First-principles data

MACE-MPA-0 (machine-learned potential) run on SrAgCrSe3 (P2_1/m), neutral Cr vacancy defect, 24-atom cell, μi = μi(pure element) finished: formation energy = 1.76 eV